At the DD-PBE0 on HSE06 geometries level, the tellurium–oxygen complex (Te_P–O_P) in GaP (charge +1, spin 1/2, about C1 symmetry, nucleus: P with 4 Ga at 2.34 to 2.36 Å, 2.36 Å from the atom with the most spin) (remark: this charge is never the stable one; the isotropic part lacks core polarization) shows a ³¹P isotropic hyperfine interaction a_iso of 67.1 MHz and a ³¹P dipolar HFC A_dip (A∥ = A_iso + 2A_dip) of 13.0 MHz.
At the PBEsol ΔSCF on r2SCAN+rVV10 geometries level, a surface Al atom (bonded to 3 N and F; 1.8 Å below the adsorbate-free surface's top heavy atom; one of 2 alike) beside intact adsorbed PH3 on AlN(0001), with three F for every four top Al atoms (coverage 1.00 per nm²) (remark: its lab check passed, but had no case like this; the slab has an unscreened polarization field; the slab's own field lowers the top's lines by roughly 0.55 eV against the substrate's; a bond of the surface opens) shows an Al 2p3/2 chemical shift referenced to the substrate's own Al 2p3/2 line of 0.86 eV.
According to DD-r2SCAN, Ca on Zr's site next to interstitial H in monoclinic ZrO2 in P21/c (in its lowest form at each charge) (remark: the pair may not be bound; not checked against measurements) has a min eig(P_ij), elastic dipole tensor, q = -3, E_F − E_VBM = 0 (positive for expansion) of 8.8 eV, a median eigenvalue of P_ij for q = -3 and E_F = E_v (positive = lattice expansion) of 12.9 eV and a maximum eigenvalue of the elastic dipole tensor P_ij for q = -3 and E_F = E_VBM (positive = expansive) of 24.3 eV.
According to r2SCAN on HSE06 geometries, the germanium–germanium complex (Ge_Al–Ge_Al) in sapphire (Al2O3) (charge +1, spin 1/2, about C3 symmetry, nucleus: Al with 6 O at 1.83 to 2.00 Å, 3.4 Å from the atom with the most spin, mean of 3 alike) (remark: this charge is never the stable one; the isotropic part lacks core polarization) has an isotropic hyperfine parameter a for ²⁷Al of 4.67 MHz and a b(²⁷Al) = (A_∥ − A_iso)/2 of 0.78 MHz.
According to optB88-vdW//rev-vdW-DF2, the reaction BH3* → BH2* + H* on Mo(321) precovered with 3.6 N(CH3)2 per nm² (1.11 nm² cell) (remark: not checked against measurements; the layer rearranges into a higher form than its reference, and a lower one may exist) has a ΔE_rxn (species adsorbed separately) of -0.56 eV.
At the ωB97M-V/SMD//B3LYP-D4 level, the second intermediate in the aqueous cleavage of the Si-N bond of Si(NHSiH3)F2-NHSiH3 (a cluster model of silicon nitride) by HF2⁻ with NH4⁺ (3 further explicit waters, etchant at 1 mol/L, its parts already together, associative path; at this point: adduct) shows a Wiberg index of the scissile Si–N bond to the leaving group of 0.82, an intrinsic atomic orbital partial charge on the central silicon atom of 1.94 e and a net atomic charge of the leaving N from IAO population analysis of -1.18 e.
According to r2SCAN+rVV10, the band of the symmetric W-O stretch of O bonded to Mo and three W (one mode per cell) at the reacting site after the step MoO2Cl* → MoO2* + Cl* (earlier: MoO2Cl2 dissociates at its bond to Cl) on bare W(110) (1.1 nm² cell) (remark: other bonds also changed, which the equation doesn't show; the product may have lower forms) has a mean length of the bonds involved in the stretch of 2.149 Å and a Cartesian spring constant between the bonded atoms along the internuclear axis of 6.5 eV/Å².
According to HSE06 on r2SCAN geometries, an O atom (bonded to 1 In, 1 Ga and 1 Zn; 3.79 Å from the defect) at an O vacancy holding two H (charge +2; as one H on metal and a hydroxyl; the missing O was bonded to 2 Ga and 1 Zn; nearest metals Ga at 1.8 Å, Ga at 1.9 Å, Zn at 2.6 Å, Zn at 3.2 Å and Ga at 3.4 Å) in amorphous In-Ga-Zn oxide (In:Ga:Zn = 1:3:6) (remark: such values missed their lab check; a learned potential made the glass) has a C_Q (e²qQ/h) of ¹⁷O of 3.77 MHz.